Calculated properties

With hybrid DFT (HSE06), we obtain for a (10-11)-oriented RbYO2 surface in R-3m, no. 166 (terminated by half a plane of Rb, with O beneath, from the bulk band edges) an ionization potential of 3.7 eV.
Calculations on a (110)-oriented cubic tin tungstate surface (SnO-terminated, with O beneath) with DFT (r2SCAN) yield an outer atoms move out from slab middle (Sn) of -0.06 Å and an outer atoms move out from slab middle (O) of -0.19 Å.
Calculations on Co(Ag) in silver nitrate in R3c, no. 161 with r2SCAN with HSE06 band edges (remark: further charges may be stable) yield a unpaired electrons (charge +2) of 0.00, a unpaired electrons (charge +1) of 3 and a unpaired electrons (charge 0) of 2.
With DFT (r2SCAN), we obtain for a (110)-oriented κ-alumina surface (terminated by AlO (out of Al5O8), with Al4O7 (out of Al5O8) and Al6O8 beneath, from the bulk band edges) an electron affinity of 1.3 eV. Experimentally, Al2O3 (amorphous) has an electron affinity of 3 eV.
With hybrid DFT (HSE06), we obtain for the (100) surface of BaSi2O4(OH)2·2H2O in P21/c (ending in H (out of OH) over half a plane of O2H2, H, O (out of OH) and O, from the bulk band edges) an electron affinity of 0.2 eV.
Calculations on a (100)-oriented Ba3Sb4 surface in Fdd2, no. 43 (terminated by 2 Sb, with 3 Ba beneath) with r2SCAN+rVV10 yield a surface energy of 0.5 J/m².
With DFT (r2SCAN), we obtain for beta-platinum dioxide in Pnnm, no. 58 a volume of 11 Å³ per atom.
Calculations on C migration by the vacancy mechanism in SiO2 in P3221 (α-quartz, on O's site, paired with a vacancy of O, charge -2) with DFT (r2SCAN) (remark: The r2SCAN search in the smaller supercell gave a path whose top lies 0.4 eV above this path's highest saddle in that same cell; In r2SCAN a form with the empty site further from the guest, or the host further rearranged, lies up to 0.8 eV below the lowest compact form; The r2SCAN search in 72 sites also met a path whose top is at only about 4.2 eV; The lowest form's or the saddle's largest moves, in the smaller cell and then in HSE06, add up to over 0.8 Å, so HSE06's value is less sure) yield a migration barrier (along [0 0 1]) of 4.44 eV, a top of the highest hop in which the guest moves of 4.44 eV and a upper bound on the migration barrier (in all three dimensions) of 4.90 eV.